DFT results

With r2SCAN, we obtain for an ordered alloy with C substituting for 1 of 8 As atoms in gallium(III) arsenide (space group F4̄3m, No. 216) (neutral Ga8As7C cell of symmetry F-43m, in tension along [111], other stresses relaxed) a volume change (at 13.1% tensile strain) of 8.9 %, a volume change (at 13.8% tensile strain) of 9.4 %, a volume change (at 14.4% tensile strain) of 10.0 % and a volume change (at 15% tensile strain) of 10.6 %.
Calculations on tetragonal tungsten disilicide (space group I4/mmm, No. 139) (C11b structure, in tension along [100], other stresses relaxed) with r2SCAN (remark: past the first instability in r2SCAN) yield a volume change (at 15% tensile strain) of 9.2 %, a volume change (at 15.7% tensile strain) of 9.5 %, a volume change (at 16.2% tensile strain) of 9.6 %, a volume change (at 16.9% tensile strain) of 9.7 % and a volume change (at 17.5% tensile strain) of 9.5 %.